We ran DFT (r2SCAN) on SnPd8Te2 in No. 8 and found that its n(Pd 4d) per atom summed over filled states is 9.4, its barycentre of the filled part of the Pd 4d band referenced to the Fermi energy is -2.89 eV, its n(Sn 5s) per atom summed over filled states is 1.4, its barycentre of the filled part of the Sn 5s band referenced to the Fermi energy is -8.16 eV, its n(Sn 5p) per atom summed over filled states is 2.5 and its barycentre of the filled part of the Sn 5p band referenced to the Fermi energy is -3.83 eV. We ran r²SCAN+U on MnCoMgO4 in No. 10 and found that its n(Co 3d) per atom summed over filled states is 7.2, its centre of gravity of the occupied Co 3d states with respect to the top of the valence band is -2.45 eV, its n(Mn 3d) per atom summed over filled states is 4.8, its centre of gravity of the occupied Mn 3d states with respect to the top of the valence band is -4.19 eV, its n(O 2p) per atom summed over filled states is 5.1 and its centre of gravity of the occupied O 2p states with respect to the top of the valence band is -3.20 eV. We ran r²SCAN+rVV10 on AgBa2Sb in No. 225 and found that its n(Sb 5p) per atom summed over filled states is 4.8 and its centre of gravity of the occupied Sb 5p states with respect to the top of the valence band is -1.69 eV. When WMoSe4 in P-6m2 is calculated with r²SCAN+rVV10, the n(W 5d) per atom summed over filled states is 5.0, the centre of gravity of the occupied W 5d states with respect to the top of the valence band is -3.16 eV, the n(Mo 4d) per atom summed over filled states is 5.2, the centre of gravity of the occupied Mo 4d states with respect to the top of the valence band is -3.11 eV, the n(Se 4p) per atom summed over filled states is 4.2 and the centre of gravity of the occupied Se 4p states with respect to the top of the valence band is -3.67 eV. We ran DFT (r2SCAN) on Hf2ZnAl3 in R-3m and found that its n(Hf 5d) per atom summed over filled states is 3.3, its barycentre of the filled part of the Hf 5d band referenced to the Fermi energy is -1.81 eV, its n(Zn 3d) per atom summed over filled states is 9.9, its barycentre of the filled part of the Zn 3d band referenced to the Fermi energy is -7.76 eV, its n(Al 3p) per atom summed over filled states is 2.5 and its barycentre of the filled part of the Al 3p band referenced to the Fermi energy is -3.69 eV. We ran DFT (r2SCAN) on InLaSr in No. 194 and found that its n(In 5p) per atom summed over filled states is 2.8 and its barycentre of the filled part of the In 5p band referenced to the Fermi energy is -1.17 eV. We ran r²SCAN+U on PuZnF5 in No. 15 and found that its n(F 2p) per atom summed over filled states is 5.6 and its centre of gravity of the occupied F 2p states with respect to the top of the valence band is -5.31 eV. We ran DFT (r2SCAN) on AlAu2LaSi in No. 129 and found that its n(Al 3p) per atom summed over filled states is 2.3, its barycentre of the filled part of the Al 3p band referenced to the Fermi energy is -3.22 eV, its n(Si 3p) per atom summed over filled states is 3.0 and its barycentre of the filled part of the Si 3p band referenced to the Fermi energy is -3.42 eV. When La3Rh2Zn2Si4 in Immm is calculated with DFT (r2SCAN), the n(Zn 3d) per atom summed over filled states is 9.9, the barycentre of the filled part of the Zn 3d band referenced to the Fermi energy is -7.58 eV, the n(Si 3p) per atom summed over filled states is 3.1 and the barycentre of the filled part of the Si 3p band referenced to the Fermi energy is -3.08 eV. When PtMg5Y in No. 63 is calculated with DFT (r2SCAN), the n(Y 4d) per atom summed over filled states is 2.5, the barycentre of the filled part of the Y 4d band referenced to the Fermi energy is -2.05 eV, the n(Pt 5d) per atom summed over filled states is 9.3 and the barycentre of the filled part of the Pt 5d band referenced to the Fermi energy is -3.59 eV. We ran r²SCAN+U on ZrCuF6 in No. 139 and found that its n(Cu 3d) per atom summed over filled states is 9.0, its centre of gravity of the occupied Cu 3d states with respect to the top of the valence band is -2.78 eV, its n(Zr 4d) per atom summed over filled states is 1.5, its centre of gravity of the occupied Zr 4d states with respect to the top of the valence band is -3.78 eV, its n(F 2p) per atom summed over filled states is 5.6 and its centre of gravity of the occupied F 2p states with respect to the top of the valence band is -2.88 eV. When Al3CuIr2Hf3 in No. 189 is calculated with DFT (r2SCAN), the n(Hf 5d) per atom summed over filled states is 3.0, the barycentre of the filled part of the Hf 5d band referenced to the Fermi energy is -3.07 eV, the n(Ir 5d) per atom summed over filled states is 8.0, the barycentre of the filled part of the Ir 5d band referenced to the Fermi energy is -3.42 eV, the n(Cu 3d) per atom summed over filled states is 9.7 and the barycentre of the filled part of the Cu 3d band referenced to the Fermi energy is -4.25 eV. When NpInY2O8 in No. 65 is calculated with DFT (r2SCAN), the n(Np 6d) per atom summed over filled states is 1.7, the centre of gravity of the occupied Np 6d states with respect to the top of the valence band is -3.41 eV, the n(Np 5f) per atom summed over filled states is 3.5, the centre of gravity of the occupied Np 5f states with respect to the top of the valence band is -2.06 eV, the n(O 2p) per atom summed over filled states is 4.7 and the centre of gravity of the occupied O 2p states with respect to the top of the valence band is -1.81 eV. When AmFrCl6 in No. 166 is calculated with r²SCAN+rVV10, the n(Am 6d) per atom summed over filled states is 2.3, the n(Am 5f) per atom summed over filled states is 6.0, the centre of gravity of the occupied Am 5f states with respect to the top of the valence band is -1.29 eV, the n(Cl 3p) per atom summed over filled states is 5.3 and the centre of gravity of the occupied Cl 3p states with respect to the top of the valence band is -1.44 eV. When TlCsGeO2Se in No. 2 is calculated with r²SCAN+rVV10, the n(Cs 5p) per atom summed over filled states is 5.9, the centre of gravity of the occupied Cs 5p states with respect to the top of the valence band is -8.08 eV, the n(Tl 6s) per atom summed over filled states is 1.8, the centre of gravity of the occupied Tl 6s states with respect to the top of the valence band is -4.22 eV, the n(Tl 6p) per atom summed over filled states is 0.8 and the centre of gravity of the occupied Tl 6p states with respect to the top of the valence band is -2.40 eV. We ran DFT (r2SCAN) on Li4TeO5 in P-1 and found that its n(Te 5s) per atom summed over filled states is 0.7, its centre of gravity of the occupied Te 5s states with respect to the top of the valence band is -8.89 eV, its n(Te 5p) per atom summed over filled states is 1.3, its centre of gravity of the occupied Te 5p states with respect to the top of the valence band is -4.97 eV, its n(O 2p) per atom summed over filled states is 5.2 and its centre of gravity of the occupied O 2p states with respect to the top of the valence band is -1.95 eV. When ZnGaON in Pmc21 is calculated with DFT (r2SCAN), the n(Zn 3d) per atom summed over filled states is 10, the centre of gravity of the occupied Zn 3d states with respect to the top of the valence band is -5.03 eV, the n(Ga 4s) per atom summed over filled states is 0.7, the centre of gravity of the occupied Ga 4s states with respect to the top of the valence band is -7.03 eV, the n(Ga 4p) per atom summed over filled states is 0.9 and the centre of gravity of the occupied Ga 4p states with respect to the top of the valence band is -3.87 eV. We ran DFT (r2SCAN) on Zn2Ba2GeSi in No. 99 and found that its n(Ba 5p) per atom summed over filled states is 6.0, its barycentre of the filled part of the Ba 5p band referenced to the Fermi energy is -13.96 eV, its n(Zn 3d) per atom summed over filled states is 10, its barycentre of the filled part of the Zn 3d band referenced to the Fermi energy is -7.43 eV, its n(Ge 4s) per atom summed over filled states is 1.7 and its barycentre of the filled part of the Ge 4s band referenced to the Fermi energy is -8.13 eV. We ran DFT (r2SCAN) on Pu4US10 in No. 87 and found that its n(S 3p) per atom summed over filled states is 4.4 and its barycentre of the filled part of the S 3p band referenced to the Fermi energy is -2.77 eV. We ran DFT (r2SCAN) on NiP in Pbca and found that its n(Ni 3d) per atom summed over filled states is 8.8, its barycentre of the filled part of the Ni 3d band referenced to the Fermi energy is -2.72 eV, its n(P 3p) per atom summed over filled states is 3.6 and its barycentre of the filled part of the P 3p band referenced to the Fermi energy is -4.81 eV. When Pd3Gd in No. 221 is calculated with DFT (r2SCAN), the n(Gd 5d) per atom summed over filled states is 2.0, the barycentre of the filled part of the Gd 5d band referenced to the Fermi energy is -2.82 eV, the n(Gd 4f) per atom summed over filled states is 7.1, the barycentre of the filled part of the Gd 4f band referenced to the Fermi energy is -4.54 eV, the n(Pd 4d) per atom summed over filled states is 9.3 and the barycentre of the filled part of the Pd 4d band referenced to the Fermi energy is -2.54 eV. When Al3Ga4Zn2 in No. 156 is calculated with DFT (r2SCAN), the n(Al 3p) per atom summed over filled states is 2.1 and the barycentre of the filled part of the Al 3p band referenced to the Fermi energy is -4.64 eV. When Rb2CdGeTe4 in I-42m is calculated with r²SCAN+rVV10, the n(Ge 4p) per atom summed over filled states is 2.4, the n(Te 5s) per atom summed over filled states is 1.8, the centre of gravity of the occupied Te 5s states with respect to the top of the valence band is -10.15 eV, the n(Te 5p) per atom summed over filled states is 4.7 and the centre of gravity of the occupied Te 5p states with respect to the top of the valence band is -1.48 eV. We ran DFT (r2SCAN) on Zn2Ag7MgSb2 in No. 65 and found that its n(Sb 5p) per atom summed over filled states is 4.1 and its barycentre of the filled part of the Sb 5p band referenced to the Fermi energy is -3.28 eV. When RuMnVGe in No. 216 is calculated with DFT (r2SCAN), the n(V 3d) per atom summed over filled states is 3.8, the barycentre of the filled part of the V 3d band referenced to the Fermi energy is -2.84 eV, the n(Mn 3d) per atom summed over filled states is 6.1, the barycentre of the filled part of the Mn 3d band referenced to the Fermi energy is -1.67 eV, the n(Ru 4d) per atom summed over filled states is 7.5 and the barycentre of the filled part of the Ru 4d band referenced to the Fermi energy is -3.42 eV. We ran DFT (r2SCAN) on NbCeN3 in No. 11 and found that its n(Ce 5d) per atom summed over filled states is 1.6, its centre of gravity of the occupied Ce 5d states with respect to the top of the valence band is -2.95 eV, its n(Ce 4f) per atom summed over filled states is 1.0, its centre of gravity of the occupied Ce 4f states with respect to the top of the valence band is -1.26 eV, its n(Nb 4d) per atom summed over filled states is 3.0 and its centre of gravity of the occupied Nb 4d states with respect to the top of the valence band is -3.36 eV. When Ag3GeTe4 in I-42m is calculated with r²SCAN+rVV10, the n(Ag 4d) per atom summed over filled states is 9.8, the barycentre of the filled part of the Ag 4d band referenced to the Fermi energy is -4.11 eV, the n(Ge 4s) per atom summed over filled states is 1.4, the barycentre of the filled part of the Ge 4s band referenced to the Fermi energy is -9.39 eV, the n(Ge 4p) per atom summed over filled states is 2.4 and the n(Te 5s) per atom summed over filled states is 1.8. We ran DFT (r2SCAN) on Sc3GeN in No. 221 and found that its n(Sc 3d) per atom summed over filled states is 1.8, its barycentre of the filled part of the Sc 3d band referenced to the Fermi energy is -2.67 eV, its n(Ge 4s) per atom summed over filled states is 1.4, its barycentre of the filled part of the Ge 4s band referenced to the Fermi energy is -9.33 eV, its n(Ge 4p) per atom summed over filled states is 3.4 and its barycentre of the filled part of the Ge 4p band referenced to the Fermi energy is -3.10 eV. When WTa2Te4Se2 in No. 156 is calculated with r²SCAN+rVV10, the n(Te 5p) per atom summed over filled states is 4.2, the barycentre of the filled part of the Te 5p band referenced to the Fermi energy is -2.87 eV, the n(Se 4p) per atom summed over filled states is 4.3 and the barycentre of the filled part of the Se 4p band referenced to the Fermi energy is -3.91 eV. We ran DFT (r2SCAN) on LaAu6In in Pmm2 and found that its n(La 5d) per atom summed over filled states is 2.0, its barycentre of the filled part of the La 5d band referenced to the Fermi energy is -3.16 eV, its n(La 4f) per atom summed over filled states is 0.2, its barycentre of the filled part of the La 4f band referenced to the Fermi energy is -2.63 eV, its n(Au 5d) per atom summed over filled states is 9.7 and its barycentre of the filled part of the Au 5d band referenced to the Fermi energy is -4.60 eV. When FeLa3C4 in No. 12 is calculated with DFT (r2SCAN), the n(La 5d) per atom summed over filled states is 2.0, the barycentre of the filled part of the La 5d band referenced to the Fermi energy is -2.56 eV, the n(La 4f) per atom summed over filled states is 0.2, the barycentre of the filled part of the La 4f band referenced to the Fermi energy is -1.97 eV, the n(Fe 3d) per atom summed over filled states is 6.8 and the barycentre of the filled part of the Fe 3d band referenced to the Fermi energy is -1.90 eV. We ran DFT (r2SCAN) on Al3AgK2F12 in No. 166 and found that its n(F 2p) per atom summed over filled states is 5.7 and its centre of gravity of the occupied F 2p states with respect to the top of the valence band is -4.45 eV.